- Si, substitutional B impurity adjacent to interstitial Si, in its lowest form at each charge: DD-r2SCAN Ω_rel for q = +1 with EF at the valence-band maximum -3.4 Å3, ΔV_rel (q = +1, EF = EC) -6.1 Å3, ∂E^f/∂ε_biax, (001) plane, tensile ε > 0, q = +1, EF = VBM 27 meV/%, strain sensitivity of the defect formation energy under [110] uniaxial tensile stress, signed minimum over orientations (q = +1, Fermi level at VBM) 3 meV/%, formation energy change per unit tensile strain under [110] uniaxial stress, highest value over orientations, q = +1, EF at the valence band maximum 22 meV/%
- pristine W(110), ordered monolayer of the sulfonic acid C8H18O3S (R-SO3H → RSO3* + ½ H2, R = octyl), 4.72 molecules per nm², 1 per cell: rev-vdW-DF2 count of tail torsion angles in the gauche state 0 per cell, mean molecule–substrate bond count 3 per molecule, average O–W bond length (molecule–surface) 2.24 angstrom
- the gas-phase dissociative ionization e⁻ + Mo(O)H → MoO + H⁺ + 2 e⁻: CCSD(T)//ωB97X-D3(BJ) (remark: not checked against measurements; some of this molecule's thresholds have a large triples correction) 0 K thermochemical limit for the reaction 16.57 eV
- AlN, B replacing N, charge -2: GGA-PBEsol smallest eigenvalue of the on-site force-constant matrix of B 18.9 eV/Å², B self-force constant in the principal direction of intermediate stiffness 26.3 eV/Å², on-site force constant of B along the stiffest direction 26.3 eV/Å²
- glassy InGaZnO4, O atom (bonded to 1 In, 1 Ga and 2 Zn; 2.98 Å from the defect) at interstitial H (charge -1; as H on metal; nearest metals Zn at 1.6 Å, In at 1.9 Å, Zn at 2.6 Å, Ga at 3.0 Å and In at 3.3 Å): LAK on r2SCAN geometries (remark: such values missed their lab check; a learned potential made the glass; usually not the lowest form at this charge) ¹⁷O quadrupolar coupling constant C_Q 2.05 MHz
- a-GaZnO (Ga:Zn = 1:5), O atom (bonded to 1 Ga and 3 Zn; 3.53 Å from the defect) at an O vacancy holding two H (charge +2; as one H on metal and a hydroxyl; the missing O was bonded to 2 Ga and 1 Zn; nearest metals Ga at 1.4 Å, Zn at 1.9 Å, Ga at 2.3 Å, Zn at 3.6 Å and Zn at 3.6 Å): HSE06 on r2SCAN geometries (remark: such values missed their lab check; a learned potential made the glass; includes a lasting rearrangement of the glass) ¹⁷O quadrupolar coupling constant C_Q 1.64 MHz
- monoclinic ZrO2 (P21/c), Bi on Zr's site, in its lowest form at each charge: HSE (remark: not checked against measurements) Ω_rel for q = -1 with EF at the valence-band maximum 11.3 Å3, ΔV_rel (q = -1, EF = EC) 11.8 Å3, ∂E^f/∂ε_biax, (001) plane, tensile ε > 0, q = -1, EF = VBM -220 meV/%, ∂E_form/∂ε for [100] uniaxial loading with free lateral relaxation, tensile strain positive, charge -1, Fermi energy at the VBM -94 meV/%
- silanol-terminated SiO2 (α-cristobalite, (101) face) with 4.9 single ≡Si–OH sites per nm², C atom (in C4H11OSi; bonded to 3 H and C) of the adsorbed product of the step O-H* + SiMe3(OEt) → O-SiMe2(OEt)* + CH4, coverage 0.61 per nm²: PBEsol ΔSCF on r2SCAN+rVV10 geometries (remark: not checked against measurements; the product may have lower forms) core-level C 1s binding-energy shift (relative to C bonded to 3 H and C in gaseous SiMe3(OEt)) 0.17 eV
- copper (110) surface, bare before adsorption, with 16.7 × 10¹⁴ H atoms/cm² adsorbed, 0.72 nm² cell: rev-vdW-DF2//r2SCAN+rVV10 (remark: a rebuilt layer, which a real surface needn't reach; r2SCAN+rVV10 missed its lab check on level shifts) electron work function 4.75 eV, ΔWF vs. unmodified surface 0.02 eV
- cubic diamond (C), substitutional Cl impurity, charge +2, spin 1/2, about C3v symmetry, nucleus: C with 3 C at 1.48 Å and 1 Cl at 2.05 Å, with the most spin: r2SCAN on HSE06 geometries (remark: in a test radical the isotropic part was over 25% off the all-electron value) ¹³C isotropic hyperfine parameter a_iso 178 MHz, dipolar part of the ¹³C hyperfine interaction, (A∥ − A_iso)/2 73.6 MHz
- reaction [WO2(OH)2(H2O)2] + C6H5NO2 ⇌ [WO2(C6H4NO2)(OH)(H2O)] + 2 H2O in aqueous solution, ligand, in any protonation state: picolinate: ωB97M-V/SMD//B3LYP-D4 with 12 explicit outer waters plus a DLPNO-CCSD(T) correction found without them (remark: not checked against measurements, and ωB97M-V/SMD's mean absolute error on binding constants is 1.8 log units) log_10 K (25 °C) 3.5
- gas-phase dissociative ionization e⁻ + InCpMe → InCp⁺ + CH3 + 2 e⁻: ωB97M-V//ωB97X-D3(BJ) (remark: not checked against measurements) 0 K thermochemical limit for the reaction 8.02 eV
- the gas-phase dissociative ionization e⁻ + WOCl4(NHMe2) → WOCl3(NHMe2) + Cl⁺ + 2 e⁻: B2GP-PLYP-D3(BJ)//ωB97X-D3(BJ) (remark: not checked against measurements) 0 K thermochemical limit for the reaction 15.36 eV
- hydroxylated monoclinic HfO2(-111), with 2.3 terminal OH and 2.3 bridging OH per nm², band of the C-C stretch of CH bonded to two C (mixed with the bend of CH bonded to two C; skeletal bend at CH bonded to two C; the 3rd highest in wavenumber of 3 such; one mode per cell) at the reacting site after the step OH* + aniline → NHPh* + H2O, 1.3 nm² cell: rev-vdW-DF2 (remark: such values missed their lab check in r2SCAN+rVV10; the product may have lower forms) ω_harm 1023 cm⁻¹
- the aqueous equilibrium [Ru(H2O)6]³⁺ + HS⁻ ⇌ [Ru(HS)(H2O)5]²⁺ + H2O, ligand, in any protonation state: sulfide: r2SCAN-D4/SMD//B3LYP-D4 with 12 explicit outer waters (remark: the same calculation in ωB97M-V/SMD missed its lab check; the method's mean absolute error on like measurements is 1.9 log units) log10 of the stability constant at 25 °C 12.1
- TS for inward diffusion of O at Al(111), 2.0 O atoms/nm², between its most stable site on the surface and that up to 2.15 Å deep: rev-vdW-DF2 O vib. freq. (fixed host, lower of 2 modes ⊥ to path) 247 cm⁻¹, O vib. freq. (fixed host, higher of 2 modes ⊥ to path) 500 cm⁻¹